Simulation summary

Experiment gives Cu (Fm-3m) a mean surface energy of 1.67 J/m² (near melting point). We ran r2SCAN on the fcc copper (111) surface (16.8 Å slab) (remark: doubtful: it includes the strain energy of another functional's geometry) and found that its surface energy is 1.49 J/m2.
We ran PET-OMat-S (machine-learned potential) on the GaIn3P2As2 (010) surface (#8) (8.3 Å slab) and found that its surface energy is 0.51 J/m2.
We ran PET-OMat-S (machine-learned potential) on the Co2LaGe2 (100) surface (#139) (4.0 Å slab) and found that its surface energy is 1.25 J/m2.
We ran PET-OMat-S (machine-learned potential) on the tungsten mononitride (10-10) surface (#186) (10.1 Å slab) and found that its surface energy is 0.90 J/m2.
When the AlV (110) surface (#123) (15.1 Å slab) is calculated with PBEsol (remark: doubtful: it includes the strain energy of another functional's geometry), the surface energy is 2.00 J/m2.
We ran PBEsol on the (010) surface of orthorhombic PtSi (Pnma) (5.4 Å film) and found that its surface energy is 1.69 J/m2.
We ran PBEsol on the ordered PdGe0.5Si0.5 (100) surface (#31) (5.2 Å slab) (remark: doubtful: it includes the strain energy of another functional's geometry) and found that its surface energy is 1.40 J/m2.
When the ordered Zr0.5Ti0.5O2 (100) surface (#31) (7.8 Å slab) is calculated with PBEsol, the surface energy is 0.48 J/m2.
We ran PBEsol on the GaScO3 (100) surface (#12) (18.8 Å slab) and found that its surface energy is 0.61 J/m2.
Measurements on W (Im-3m) find a mean surface energy of 2.9 J/m² (crystal-vapour). When the (110) surface of W (Im-3m) (9.0 Å film) is calculated with revPBE, the surface energy is 3.32 J/m2.
We ran RPBE on the (010) surface of TiTa (Cmmm) (6.9 Å film) (remark: doubtful: it includes the strain energy of another functional's geometry) and found that its surface energy is 2.09 J/m2.
We ran PBEsol on the (11-20) surface of HgZnSe2 (P3m1) (6.2 Å film) and found that its surface energy is 0.23 J/m2.
When the wurtzite beryllium selenide (11-20) surface (#186) (11.0 Å slab) is calculated with LDA (remark: doubtful: it includes the strain energy of another functional's geometry), the surface energy is 0.66 J/m2.
We ran PBEsol on the (11-20) surface of MgCdZn2S4 (P3m1) (3.9 Å film) and found that its surface energy is 0.40 J/m2.
When the nickel monoaluminide (001) surface (#59) (5.1 Å slab) is calculated with PET-OMat-S (machine-learned potential), the surface energy is 1.15 J/m2.
Experiment gives the (110) surface of InP (F-43m) a surface energy of 0.86 J/m² (single crystal, (110) face, indentation bend fracture). When the (110) surface of zinc-blende InP (F-43m) (12.6 Å film) is calculated with LDA (remark: doubtful: it includes the strain energy of another functional's geometry), the surface energy is 0.77 J/m2.